First-principles data

With r²SCAN, we obtain for Cs1 F10 O6 Re3 (P1̄, triclinic) a calculated Kane energy at the minimum direct band gap of 0.00 eV.

Calculations on As1 Bi1 Mg2 O6 (Cmcm, orthorhombic) with r²SCAN yield a calculated Kane energy at the minimum direct band gap of 0.17 eV.

With r²SCAN+U, we obtain for O3 Sc1 V1 (Ibca, orthorhombic) a calculated Kane energy at the minimum direct band gap of 0.00 eV, a calculated energy of the absorption threshold above the fundamental gap of 0.26 eV, a Δn(589 nm) of 0.010 and a real refractive index (589 nm) of 2.20.

Measurements on MnMoO4 (C2/m) find a refractive index of 2.11 (mean index, strongly birefringent). With r²SCAN+U, we obtain for α-MnMoO4 (C2/m) a calculated Kane energy at the minimum direct band gap of 0.00 eV, a calculated energy of the absorption threshold above the fundamental gap of 0.14 eV, a Δn(589 nm) of 0.091 and a real refractive index (589 nm) of 2.29.